DFT results

Q: What does transition-state theory on optB88-vdW//r2SCAN+rVV10 give for Mo(CO)6 adsorbed on (-111) facet of monoclinic HfO<sub>2</sub> bearing 2.3 terminal and 6.9 bridging chlorine atoms per square nanometer (1.31 nm² supercell, gas pressure 10 Pa) (remark: not checked against measurements; includes the strain of a crowded layer)?
A: The log10 of the equilibrium fractional coverage by the intact molecule, ignoring reactions (250 °C) is -8.1.

Task: estimate the transition-state theory on r2SCAN+rVV10 result for the reaction [C4H10O3P]* + Mo(CO)6 → [C4H10O3P]Mo(CO)5* + CO at a full inhibitor layer of butylphosphonic acid (bound by BuPO3H2 → PC4H10O3* + ½ H2; 5.6 per nm²) on TiN (100), bare (1.78 nm² supercell, gas pressure 10 Pa) (remark: not checked against measurements; from a constrained structure, not a true saddle; the final products' energy is unknown; with estimated vibrations).
Answer: log10 of the net rate per site in s⁻¹, ignoring competing reactions (150 °C) -85.5, log10 of the net rate per site in s⁻¹, ignoring competing reactions (250 °C) -69.5 and log10 of the net rate per site in s⁻¹, ignoring competing reactions (350 °C) -58.7